According to rVV10, HfPtSe₂Te₂ (Pm, no. 6) has an enthalpy of formation of -0.61 eV/atom. According to RPA@PBEsol, MnGaAl₂ (I4/mmm, no. 139) (remark: doubtful: it includes the strain energy of another functional's geometry) has an enthalpy of formation of -0.18 eV/atom. At the HSE06 level, Ga₃BP₄ (R3m, no. 160) shows an enthalpy of formation of -0.31 eV/atom. At the SevenNet-l3i5 (machine-learned potential) level, K2GeF2Cl4 (I4/mmm) shows an enthalpy of formation of -1.86 eV/atom.